r2SCAN run on La5Pt2In [I4/mcm, tetragonal] finished: main component Vzz of the EFG tensor at In = -3.34 ×10²¹ V/m², asymmetry parameter η of the In EFG tensor = 0.00, In quadrupolar coupling magnitude = 62.4 MHz, highest In NQR frequency = 10.4 MHz
r2SCAN+rVV10 run on Ba2(H2PO3)2(C2O4) [C2/c, monoclinic] finished: main component Vzz of the EFG tensor at P = 5.13 ×10²¹ V/m², asymmetry parameter η of the P EFG tensor = 0.05
r2SCAN run on HfTiGa2 [I41md] finished: main component Vzz of the EFG tensor at Hf = -4.47 ×10²¹ V/m², asymmetry parameter η of the Hf EFG tensor = 0.02, Hf quadrupolar coupling magnitude = 364 MHz, highest Hf NQR frequency = 78.1 MHz, main component Vzz of the EFG tensor at Ti = -1.63 ×10²¹ V/m², asymmetry parameter η of the Ti EFG tensor = 0.40
r2SCAN+rVV10 run on C6H14Cl3N2NaO8 [P-1, triclinic] finished: main component Vzz of the EFG tensor at Na = 0.93 ×10²¹ V/m², asymmetry parameter η of the Na EFG tensor = 0.13, Na quadrupolar coupling magnitude = 2.35 MHz, highest Na NQR frequency = 1.18 MHz